First-principles data

HfO2 (space group Pca21), vacancy of O, on the O site with 4 Hf neighbours at a mean 2.18 Å, net spin 0 μB at charge +2 and 1 μB at charge +1, in a metastable form at charge +1 by hybrid DFT (HSE06) (remark: such values missed their lab check) → emission bandwidth at 0 K for electron capture by a center of charge +2 0.48 eV, full width at half maximum of the emission band at 0 K for hole capture at charge +1 0.48 eV
beta-Si$_3$N$_4$, C interstitial, spin magnetic moments of 1 and 0 μB in charge states +3 and +2, respectively, metastable in charge state +2 by HISS (remark: such values missed their lab check) → emission bandwidth at 0 K for electron capture by a center of charge +3 0.77 eV
4H-SiC, B interstitial, spin magnetic moments of 0 and 1 μB in charge states +1 and 0, respectively, metastable in charge state +1 by DFT (r2SCAN) (remark: one charge is never the lowest (negative U); such values missed their lab check) → emission bandwidth at 0 K for electron capture by a center of charge +1 0.34 eV, full width at half maximum of the emission band at 0 K for hole capture at charge 0 0.44 eV